r2SCAN molecular dynamics predicts that one impact of a neutral 50 eV Ar atom on chlorinated monoclinic HfO2(-111), with 2.3 terminal Cl and 6.9 bridging Cl per nm² (incident along the normal, aimed at a point 0.1 Å from the middle of the widest gap between the top atoms, on a line that passes 0.14 Å from O 0.6 Å below the top and 1.89 Å from Hf 0.1 Å below the top, slab at 0 K) (remark: one trajectory, not a mean) has a distance of closest approach between the projectile and any Cl atom of 2.25 Å, a distance of closest approach between the projectile and any Hf atom of 1.91 Å, a distance of closest approach between the projectile and any O atom of 1.42 Å, a maximum recoil energy of any O target atom of 21.55 eV, a maximum recoil energy of any Hf target atom of 2.03 eV and a maximum recoil energy of any Cl target atom of 1.04 eV.